Calculated properties

Task: estimate the r²SCAN+rVV10 result for the (0 1 0) face of wolframite-type scandium orthotantalate (space group P2/c).
Answer: semilocal electron affinity 2.74 eV and semilocal ionisation energy 7.43 eV

Task: estimate the r²SCAN+rVV10 result for the (10-10) surface of Er3CuSnS7 (space group P63) (remark: 4f levels left out).
Answer: semilocal electron affinity 3.99 eV and semilocal ionisation energy 5.79 eV

Task: estimate the r²SCAN+rVV10 result for the (10-10) surface of wurtzite CdTe (space group P63mc).
Answer: semilocal electron affinity 4.32 eV and semilocal ionisation energy 5.54 eV
In the lab, CdTe (F-43m) shows an ionisation energy of 5.8 eV. In the lab, CdTe (cubic, F-43m) shows an electron affinity of 4.28 eV.

Q: What does r²SCAN+rVV10 give for the (1 1 $\bar{2}$) face of La$_{6}$Ga$_{11}$TaO$_{28}$ (space group C2)?
A: The semilocal electron affinity is 2.49 eV and the semilocal ionisation energy is 6.73 eV.

Q: What does r²SCAN+rVV10 give for the (0 1 0) face of silicon monotelluride (SiTe) (space group Cmc2$_{1}$)?
A: The semilocal electron affinity is 4.05 eV and the semilocal ionisation energy is 4.70 eV.

Task: estimate the r²SCAN+rVV10 result for the (10$\bar{1}$0) face of mercury(II) telluride (HgTe) (space group P3$_{2}$21).
Answer: semilocal electron affinity 4.20 eV and semilocal ionisation energy 4.79 eV
Experimentally, HgTe (F-43m) has an electron affinity of 5.5 eV and an ionisation energy of 5.5 eV (photoelectric threshold).

Q: What does r²SCAN+rVV10 give for the (110) surface of LiTa3O8 (space group C2/c) (remark: edges about 1.3 eV higher on a face of like energy)?
A: The semilocal electron affinity is 5.42 eV and the semilocal ionisation energy is 9.35 eV.

Task: estimate the r²SCAN+rVV10 result for the (10-10) surface of wurtzite MgSe (space group P63mc).
Answer: semilocal electron affinity 3.12 eV and semilocal ionisation energy 6.57 eV

Q: What does r2SCAN meta-GGA give for the (11$\bar{2}$0) face of Zn$_{2}$Ga$_{2}$O$_{5}$ (space group R3m)?
A: The semilocal electron affinity is 4.46 eV and the semilocal ionisation energy is 6.17 eV.

Task: estimate the r²SCAN+rVV10 result for the (0001) face of CsK$_{2}$Ho(PO$_{4}$)$_{2}$ (space group P$\bar{3}$m1) (remark: 4f levels left out).
Answer: semilocal electron affinity -0.17 eV and semilocal ionisation energy 5.68 eV

Task: estimate the r²SCAN+rVV10 result for the (0 1 1) face of La$_{3}$BiO$_{7}$ (space group Cmcm).
Answer: semilocal electron affinity 4.07 eV and semilocal ionisation energy 5.92 eV

Q: What does r2SCAN meta-GGA give for the (1 0 $\bar{1}$) face of aluminium orthophosphate (AlPO$_{4}$) (space group P2$_{1}$)?
A: The semilocal electron affinity is 2.24 eV and the semilocal ionisation energy is 8.45 eV.

Task: estimate the r²SCAN+rVV10 result for the (10-12) surface of Ba3(BO3)As (space group P63/mmc) (remark: about 0.8 eV more on a face of like energy).
Answer: semilocal electron affinity 0.39 eV and semilocal ionisation energy 2.14 eV

Q: What does r²SCAN+rVV10 give for the (11-1) surface of Ba2SrWO6 (space group C2/m) (remark: from the mean of two faces 1.2 eV apart; about 0.9 eV more on a face of like energy)?
A: The semilocal electron affinity is 1.65 eV and the semilocal ionisation energy is 4.96 eV.

Task: estimate the r²SCAN+rVV10 result for the (1 1 0) face of ordered Mg$_{0.25}$Cd$_{0.75}$Se (space group P$\bar{4}$3m).
Answer: semilocal electron affinity 4.55 eV and semilocal ionisation energy 6.18 eV

Q: What does r²SCAN+rVV10 give for the (1 0 0) face of zircon-type scandium orthovanadate (space group I4$_{1}$/amd)?
A: The semilocal electron affinity is 5.23 eV and the semilocal ionisation energy is 8.24 eV.

Q: What does r²SCAN+rVV10 give for the (0 0 1) face of tetragonal bismuth(III) oxyiodide (space group P4/nmm)?
A: The semilocal electron affinity is 4.54 eV and the semilocal ionisation energy is 6.54 eV.

Q: What does r²SCAN+rVV10 give for the (111) surface of Sr2PbO4 (space group Pbam)?
A: The semilocal electron affinity is 3.01 eV and the semilocal ionisation energy is 4.87 eV.

Task: estimate the r2SCAN meta-GGA result for the (4 2 $\bar{1}$) face of monoclinic Y$_{2}$MoO$_{6}$ (remark: about 1.6 eV more on a face of like energy).
Answer: semilocal electron affinity 3.93 eV and semilocal ionisation energy 6.52 eV

Q: What does r²SCAN+rVV10 give for the (0001) face of palmierite-type barium orthovanadate?
A: The semilocal electron affinity is 0.55 eV and the semilocal ionisation energy is 4.75 eV.

Q: What does r²SCAN+rVV10 give for the (11$\bar{2}$0) face of Bi$_{6}$WO$_{12}$ (space group R$\bar{3}$)?
A: The semilocal electron affinity is 2.11 eV and the semilocal ionisation energy is 4.73 eV.

Task: estimate the r²SCAN+rVV10 result for the (01$\bar{1}$8) face of CdInSbTe (space group R3m).
Answer: semilocal electron affinity 4.51 eV and semilocal ionisation energy 5.02 eV

Q: What does r²SCAN+rVV10 give for the (0001) face of InNbO$_{3}$ (space group R$\bar{3}$)?
A: The semilocal electron affinity is 3.52 eV and the semilocal ionisation energy is 4.21 eV.

Q: What does r2SCAN meta-GGA give for the (0001) surface of Sr3(AsO4)2 (space group R-3m)?
A: The semilocal electron affinity is -0.17 eV and the semilocal ionisation energy is 4.89 eV.